* In2Ga3P2As3 [Imm2], (010) slab, 8.1 Å film: LAK E_vac − E_CBM 3.93 eV
* AgCuAs2S2 [Pmn21], (100) slab, 3.9 Å film: DFT (PBE) E_vac − E_CBM 4.76 eV